Computed values

crystal	functional	Hf-I distance (reacting bond in the first reactant) [Å]	Hf-I Mayer bond order (reacting bond in the first reactant)	Hirshfeld charge on the Hf in the first reactant [e]	Si-H distance (reacting bond in the second reactant) [Å]	Si-H Mayer bond order (reacting bond in the second reactant)	Hirshfeld charge on the Si in the second reactant [e]
the gas-phase ligand exchange HfHI3 + SiH4 → HfH2I2 + SiH3I	ωB97X-D3(BJ)	2.64	1.23	0.46	1.48	0.96	0.29